Computed values

Task: estimate the r2SCAN+rVV10 result for amorphous Ge44Se56 (remark: a learned potential made the glass).
Answer: phonon heat capacity Cv(100 K) in the harmonic approximation 0.228 J g⁻¹ K⁻¹, phonon heat capacity Cv(150 K) in the harmonic approximation 0.272 J g⁻¹ K⁻¹, phonon heat capacity Cv(200 K) in the harmonic approximation 0.293 J g⁻¹ K⁻¹, phonon heat capacity Cv(250 K) in the harmonic approximation 0.305 J g⁻¹ K⁻¹, phonon heat capacity Cv(300 K) in the harmonic approximation 0.311 J g⁻¹ K⁻¹ and phonon heat capacity Cv(400 K) in the harmonic approximation 0.318 J g⁻¹ K⁻¹

Q: What does r2SCAN+rVV10 give for amorphous Al-Ba-Si-Sr-O-N (cation ratio Al:Ba:Si:Sr = 54:25:16:5, N/(N+O) = 0.12) (remark: a learned potential made the glass)?
A: The phonon heat capacity Cv(500 K) in the harmonic approximation is 0.629 J g⁻¹ K⁻¹ and the phonon heat capacity Cv(600 K) in the harmonic approximation is 0.658 J g⁻¹ K⁻¹.